r2SCAN molecular dynamics predicts that the recoil ejection of Si from the surface of 4H-SiC(000-1), with one H on each top C atom (kick along the outward normal to the Si atom, which has 4 Si-C bonds to the surface and lies 1.70 Å below the highest atom, 0.98 nm² cell at 0 K, one trajectory after a recoil of 17.81 eV) has an elevation of Si relative to its starting height at an elapsed time of 54.55 fs of 3.53 angstrom, an elevation of Si relative to its starting height at an elapsed time of 78.99 fs of 4.01 angstrom and an elevation of Si relative to its starting height at an elapsed time of 111.68 fs of 4.51 angstrom.